PBEsol gives Pt<sub>8</sub>Te(001) in No. 139 (7.9 Å film) a workfunction of 5.44 eV. SevenNet-l3i5 (machine-learned potential) gives BaMg<sub>2</sub>Ti<sub>2</sub>O<sub>7</sub> in No. 35 a highest Γ-point phonon frequency of the simulation cell of 736.9 cm^-1. r2SCAN+D3(BJ)-ATM gives F<sub>O</sub> (4-fold site) in Ba<sub>2</sub>Sc<sub>2</sub>O<sub>5</sub> in No. 8 (1 in 20) (remark: doubtful: the cell, or its vacuum, may be too small for this result) a substitution energy E<sub>sub</sub> of 0.45 eV. PBEsol predicts that V<sub>5</sub>Cr<sub>4</sub>Ni(101) in No. 123 (8.5 Å film) has a surface energy of 3.34 J m⁻².